Q: What does DD-PBE0 on HSE06 geometries give for a complex of fluorine replacing oxygen and calcium replacing gallium (F_O–Ca_Ga) in beta-Ga2O3 (C2/m, #12) (charge +1, spin 1/2, on the O site with 3 Ga at a mean 1.91 Å and the Ga site with 6 O at a mean 2.00 Å, about C1 symmetry, nucleus: Ga with 6 O at 1.93 to 2.07 Å, 2.07 Å from the atom with the most spin)?
A: The ⁶⁹Ga nuclear quadrupole coupling eQV_zz/h is 15.6 MHz and the spin-up minus spin-down electron count in the atom's Voronoi cell is -0.005 electrons.

Q: What does r2SCAN+rVV10 give for a Si atom (bonded to 4 O, and to O of the surface) of intact adsorbed Si(OEt)4 on HfO2(001) (monoclinic, clean surface) (adsorbed at a surface density of 0.95 × 10¹⁴ per cm²) (remark: the surface is metastable, as it has a lower form; partly dissociated, with a bond stretched by over 18%; at best metastable, as a reacted form is lower)?
A: The shortest Si-O bond distance is 1.63 angstrom, the longest Si–O bond is 1.95 angstrom, the bond length between adsorbate Si and surface O is 1.65 angstrom and the vertical position with respect to the top non-H surface atom prior to adsorption is 1.1 angstrom.

Q: What does DFT-LDA give for an antiparallel bilayer of H-WTe2 on ZrS2 in AbC CbC stacking (stacking written from the bottom layer up, anion sites capitalized, lattice mismatch fully accommodated by strain) (remark: not checked against measurements; rough, as the gap is nearly or fully closed)?
A: The energy relative to AbC AcA stacking is 97.29 meV per unit cell, the distance from the top atomic plane of the lower layer to the bottom atomic plane of the upper layer is 3.623 angstrom and the potential step (top vacuum minus bottom vacuum) is 655.1 mV.

Q: What does rev-vdW-DF2 give for H2O* → OH* + H* on Mo(321) precovered with 6.3 I/nm² (1.11 nm² of surface per periodic cell) (remark: not checked against measurements)?
A: The surface reaction energy ΔE, each adsorbate in its own cell is -1.18 eV.

Q: What does PBEsol on HSE06 geometries give for Y on Al's site next to a vacancy of Al in wurtzite AlN (P63mc) (charge -1, spin 1, about Cs symmetry, nucleus: Al with 4 N at 1.87 to 1.89 Å, 1.88 Å from the atom with the most spin, mean of 2 alike)?
A: The spin-up minus spin-down electron count in the atom's Voronoi cell is 0.006 electrons.

Task: estimate the PBEsol on r2SCAN geometries result for Ru migration by the interstitial mechanism in TaN (P-62m) (remark: not checked against measurements; may not be converged with the cell's size).
Answer: transition-state solution energy of Ru, highest saddle, vs. elemental bulk Ru 9.98 eV

Q: What does r2SCAN meta-GGA give for the recoil ejection of H from the surface of H-covered Si(110) (one H on each first-layer Si) after incorporating 2.4 HCl units per nm² of surface (H recoil perpendicular to and away from the surface, outermost site, 1 H–Si surface bond, cell area 1.25 nm², 0 K) (remark: Bader's method divides the host's own bonds unreliably)?
A: The pre-recoil average Bader net charge of the silicon atoms bonded to it is 1.80 e.

Q: What does r2SCAN with semicore states give for a Zn atom (bonded to 5 O at 2.03 to 2.14 Å) in amorphous In-Ga-Zn oxide (In:Ga:Zn = 2:3:1) (defect-free, quenched sample 7) (remark: such values missed their lab check; a learned potential made the glass)?
A: The ⁶⁷Zn quadrupolar coupling constant C_Q is 10.7 MHz.

Task: estimate the TASK result for zirconium on the silicon site near the interface of o-Hf0.5Zr0.5O2(100) on a-SiO2 (4-coordinated site (all O) in amorphous SiO2, 1.1 Å away from interface 1) (remark: one site in one model; shallow levels aren't counted).
Answer: favoured charge state with the Fermi level at the valence band edge of orthorhombic Hf0.5Zr0.5O2 2 e and most stable charge state for EF at the conduction band minimum of orthorhombic Hf0.5Zr0.5O2 -1 e

Q: What does harmonic transition-state theory on optB88-vdW//rev-vdW-DF2 give for the surface reaction CH3OH_ads → CH2OH_ads + H_ads on Ru(0001) with 2.9 × 10¹⁴ cm⁻² of preadsorbed CH2CHCH2 (1.02 nm² of surface per periodic cell) (remark: the same calculation in rev-vdW-DF2 missed its lab check on clean surfaces' barriers; any barrier to entering the layer is left out)?
A: The base-10 logarithm of the reaction probability per incident gas molecule at 300 °C, if not blocked by the layer is -6.0.

Q: What does r2SCAN+rVV10 give for the reaction Sc(NMe3)* + 3 F* → Sc vacancy + ScF3(NMe3)(g) at a top Sc atom (originally bonded to 5 F) on fivefold-coordinated site on ScF3(100) (simulation cell with a 1.62 nm² cross-section parallel to the surface) (remark: not checked against measurements; includes a rearrangement of the surface; the vacancy's form may be peculiar to r2SCAN+rVV10)?
A: The desorption energy of the etching product is 5.47 eV.

Task: estimate the harmonic transition-state theory on RPBE//rev-vdW-DF2 result for the reaction Ru(EtCp)2* → Ru(cyclo[C(CHCH3)CHCHCHCH])(EtCp)* + H* on Al-terminated RuAl(100) precovered with 4.3 C2H5 per nm² (1.61 nm² cell) (remark: may be too fast, as any rise to the separated fragments isn't counted).
Answer: base-10 logarithm of the reaction probability per incident gas molecule at 300 °C, if not blocked by the layer -38.1

Task: estimate the rev-vdW-DF2 result for the reaction Ir(hfac)(CO)2* → Ir(hfac)(CO)* + CO* on Ir(211) precovered with 7.7 CO per nm² (1.82 nm² cell, hfac: hexafluoroacetylacetonate).
Answer: TS Ir···C distance (bond cleavage) 2.40 angstrom, absolute value of the transition-state imaginary frequency, frozen slab 197 1/cm, total net Bader charge of the adsorbed species in the TS geometry -0.65 e and change in forward activation energy on including zero-point energy -0.02 eV

Task: estimate the DD-PBE0 + transition-state theory with r2SCAN prefactors result for interstitial H in amorphous Sn-Zn oxide (Sn:Zn = 1:1) (155-atom sample no. 3) (remark: a learned potential made the glass; the activation energy is too high, to judge by measurements on In-Ga-Zn oxides).
Answer: Ea(D) of the defect (q = +1, 100–400 °C) 1.01 eV and log10 of the pre-exponential factor of the diffusion coefficient in cm²/s, q = +1, from 100 to 400 °C -2.3

Q: What does LAK on r2SCAN geometries give for Mg-substituted GaAlAs2 (P-4m2, 6.25% of Al atoms replaced, dopant density 6.8×10²⁰ cm⁻³) (ordered alloy supercell, periodic charge-neutral doping, pristine r2SCAN lattice constants, SOC not included) (remark: not checked against measurements)?
A: The rigid-band Fermi energy measured downward from the valence band edge of the dopant-free host at matched hole density is 0.185 eV and the DOS at the Fermi level in the rigid-band approximation (undoped host, same hole density) is 5.9e+21 per eV per cm³.

Q: What does G₀W₀@r2SCAN + r2SCAN relaxation energies give for silicon replacing oxygen (Si_O) in bixbyite Sc2O3 (remark: the host's gap may be too narrow; not converged with the cell's size; not checked against measurements)?
A: The transition level (0/3+) above Ev is 3.97 eV.

Q: What does r2SCAN+rVV10 give for a loss peak (mostly the O-H stretch of hydrogen-bonded OH bonded to Ga and In; the lower in wavenumber of 2 such) in the infrared difference spectrum (after less before, reacting groups only, field normal to the surface, 20 cm-1 line width) of the step O-SiH2(NEt2)* + H2O → O-SiH2(OH)* + HNEt2 (earlier: SiH2(NEt2)2 binds at O-H and loses NEt2 as HNEt2) on amorphous InGaZnO4 with 6.9 OH per nm² (1.2 nm² cell) (remark: not checked against measurements; one small patch, and a learned potential made the glass; the product may have lower forms)?
A: The IR intensity loss per cell (equivalent single line of the same peak height) is 230 km/mol.

Task: estimate the RPBE on r2SCAN geometries result for the N PKA in BN (hexagonal BN structure, bonded to 3 B, 192-atom cell at 0 K, at r2SCAN+rVV10's lattice, kicked about 3° off [10-10], 57° from pointing at a bonded neighbour, on a line that passes 0.1 Å from the B atom 2.9 Å ahead, one trajectory after a recoil of 32.6 eV) (remark: not checked against measurements).
Answer: highest potential energy of any trajectory frame, referenced to the ideal crystal 24.44 eV

Task: estimate the DFT (PBEsol) result for bulk diffusion of Ti in Rh (remark: the same calculation in r2SCAN missed its lab check).
Answer: total activation energy for diffusion 4.07 eV

Task: estimate the HSE06 on r2SCAN geometries result for an O atom (bonded to 1 In and 2 Ga; 3.01 Å from the defect) at an O vacancy (charge 0; the missing O was bonded to 2 Ga and 1 Zn; nearest metals Ga at 1.5 Å, Ga at 1.7 Å, Zn at 2.1 Å, Ga at 3.2 Å and In at 3.5 Å) in amorphous mixed oxide of indium, gallium and zinc in the atomic proportions 10:1:1 (remark: such values missed their lab check; a learned potential made the glass; it may ionize in a larger cell).
Answer: electric quadrupole coupling constant C_Q of the O-17 nucleus 7.01 MHz

Task: estimate the ωB97M-V//ωB97X-D3(BJ) result for gaseous Cr(CO)4(PMe3) (name: tetracarbonyl(trimethylphosphine)chromium) (remark: not checked against measurements; far from the other functionals; the double hybrid and the other functionals disagree; a ground state's spin is unsure).
Answer: adiabatic ionisation energy 6.47 eV

Task: estimate the G0W0@ωB97X-D3(BJ)//ωB97X-D3(BJ) result for gaseous MgEt(OH) (name: ethyl(hydroxo)magnesium) (remark: not checked against measurements).
Answer: binding energy of occupied level 2, counted from the highest, with levels of like energy grouped 10.8 eV, binding energy of occupied level 3, counted from the highest, with levels of like energy grouped 12.2 eV, binding energy of occupied level 4, counted from the highest, with levels of like energy grouped 12.5 eV, binding energy of occupied level 5, counted from the highest, with levels of like energy grouped 14.3 eV, binding energy of occupied level 6, counted from the highest, with levels of like energy grouped 14.8 eV and binding energy of occupied level 7, counted from the highest, with levels of like energy grouped 16.0 eV

Q: What does LC-ωPBE-D3(BJ)/SMD//B3LYP-D4 give for the aqueous cleavage of the Si-C bond of Si(OH)3-CH2SiH3 (a cluster model of SiC or SiCO) by water (6 further explicit waters, in pure water, associative path) (remark: this method missed its lab check; the change with temperature is unreliable)?
A: The common logarithm of the transition-state theory (TST) rate per bond per second in pure water at 80 °C is -16.2 and the common logarithm of the transition-state theory (TST) rate per bond per second in pure water at 160 °C is -12.8.

Task: estimate the r2SCAN meta-GGA result for an In atom (neighbours O at 2.05, 2.10, 2.12, 2.14 and 2.19 Å; nearest metal Ga at 3.09 Å; 3.77 Å from the defect) at an O vacancy holding one H (charge 0; as H on metal; the missing O was bonded to 1 In, 1 Ga and 2 Zn; nearest metals Zn at 1.9 Å, Ga at 1.9 Å, Zn at 2.4 Å, In at 2.4 Å and Ga at 2.6 Å) in amorphous mixed oxide of indium, gallium and zinc in the atomic proportions 3:2:1 (remark: a learned potential made the glass; this form is never the stable one in HSE06).
Answer: site-projected s spin magnetisation (PAW sphere) 0.001 electrons, p-projected spin density integrated over the atomic PAW sphere 0.001 electrons and local d spin magnetization in the PAW sphere 0.001 electrons

Q: What does rev-vdW-DF2 give for the elementary step CH3CHCH2* → CH2CHCH2* + H* on the Pt-precovered (12.7 per nm²) Si-terminated PtSi(011) surface, axes b < a < c (1.58 nm² of surface per periodic cell) (remark: this method missed its lab check on clean surfaces' barriers; the layer has a lower arrangement that the search missed; the surface itself rearranges; counts from the reactant's rearranged layer; the layer is metastable)?
A: The ETS relative to the gas-phase reactant is -0.62 eV.

Q: What does r2SCAN ΔSCF on r2SCAN+rVV10 geometries give for a C atom (in a molecule with no bond to the surface; bonded to 2 O and C) of intact adsorbed CF3COOH on trimethylsilylated α-cristobalite SiO2(101) (2.4 OSiMe3/nm², 2.4 OH/nm²) (adsorbed at a surface density of 0.61 × 10¹⁴ per cm²) (remark: not checked against measurements; one of several forms of this termination; at best metastable, as a reacted form is lower; less sure, as electrons probably drifted into a level that the hole pulls down)?
A: The C 1s core-level shift with respect to C bound to 2 O and another C in gaseous CF3COOH is -1.51 eV and the final-state contribution to the C 1s core-level shift relative to C bonded to 2 O and C in gas-phase CF3COOH is -1.26 eV.

Q: What does r2SCAN meta-GGA give for a Ga atom (bonded to 4 O; 3.11 Å from the defect) at interstitial H (charge -1; as a hydroxyl; nearest metals Zn at 2.6 Å, Zn at 2.6 Å, In at 2.6 Å, In at 2.8 Å and In at 2.8 Å) in amorphous mixed oxide of indium, gallium and zinc in the atomic proportions 2:1:3 (remark: such values missed their lab check; a learned potential made the glass; it may ionize in a larger cell; metals trap two of the electrons, and in HSE06 such forms are almost never as stable as charge +1; includes a lasting rearrangement of the glass; the sign means little, as η is near 1)?
A: The quadrupole interaction constant C_Q of the ⁷¹Ga nucleus is 13.3 MHz and the quadrupolar asymmetry is 0.93.

Task: estimate the r2SCAN meta-GGA result for S-decorated O vacancy near the interface of amorphous HfO2 on amorphous InGaZnO4 (d_int = 0.0 Å (in a-HfO2, from interface #1)) (remark: one site in one model; includes a wider rearrangement of the stack; a lower structure may be missing; the defect moves or rebonds away from this site; not checked against measurements).
Answer: energy released on binding a free S atom, with the Fermi level at the valence-band maximum of amorphous InGaZnO4 8.20 eV and Eb(S) at EF = midgap of a-InGaZnO4 (vs. free S atom, Eb > 0 means bound) 5.18 eV

Task: estimate the r2SCAN meta-GGA result for a free-standing 1.07 nm thick (001) film of TiSi2 (Fddd) (with a the shortest axis and c the longest, 5 atomic layers, with 5.1 Cl atoms/nm² adsorbed in an ordered layer on the top face, 300 K, current along [1-10], by projection on atomic spheres).
Answer: fraction of the ballistic conductance carried by the adsorbed Cl atoms 1.8 %, fraction of the ballistic conductance carried by layer 1 from the top (Ti/Si) 17.9 %, fraction of the ballistic conductance carried by layer 2 from the top (Ti/Si) 17.8 %, fraction of the ballistic conductance carried by layer 3 from the top (Ti/Si) 17.7 %, fraction of the ballistic conductance carried by layer 4 from the top (Ti/Si) 15.2 % and fraction of the ballistic conductance carried by layer 5 from the top (Ti/Si) 29.5 %

Q: What does rev-vdW-DF2 give for the surface reaction SiN(C(CH3)(NCH3))(CH3)(ads) → Me-amd(ads) + Si(ads) on Co(0001) (Me-amd: N,N'-dimethylacetamidinate) (remark: not checked against measurements)?
A: The surface reaction energy ΔE, each adsorbate in its own cell is -0.03 eV.

Q: What does LAK on r2SCAN geometries give for an In atom (bonded to 6 O at 2.09 to 2.58 Å) in a-In-Ga-O (cation ratio In:Ga = 2:1) (quenched sample no. 6, free of defects) (remark: such values missed their lab check, which had only other elements; a learned potential made the glass)?
A: The ¹¹⁵In NMR quadrupolar coupling parameter C_Q is 247 MHz.

Task: estimate the DFT-LDA result for antipolar orthorhombic (Pbca) Hf0.5Zr0.5O2 with uncompensated vacancies on 1.56% of the O sites (clamped to the polar phase's (001) plane at 0% biaxial strain, in its own lowest orientation, one quasi-random Hf16Zr16O63 cell) (remark: not checked against measurements).
Answer: smallest pseudocubic lattice constant 4.970 angstrom, intermediate axis length of the pseudocubic unit cell 4.997 angstrom and largest pseudocubic lattice parameter 5.197 angstrom